Calculated properties

crystal, symmetry, method, result, lab value
β-molybdenum monoboride, "Cmcm, orthorhombic", the RPA on formation and cohesion (on PBEsol's orbitals), formation energy E_f at the RPA level -0.50 eV atom⁻¹; cohesive energy E_coh from ACFDT-RPA 6.46 eV atom⁻¹, MoB (phase not stated): formation enthalpy = -88 kJ/mol
ScFe4P2, P42/mnm, PBE, maximum on-site magnetic moment 1.24 Bohr magnetons; magnetization 0.00 T; Fermi-level spin polarization magnitude 0.0 %; E(lowest non-FM order) − E(FM) -3 meV per magnetic atom, -
NiAlCrO4, P21, r2SCAN+U, mean atomic volume 10 Å³/atom, -
LuAcS₃, "Pnma, orthorhombic", r2SCAN+rVV10, volumetric mass density 6.99 g cm⁻³; E_coh 6.01 eV atom⁻¹, -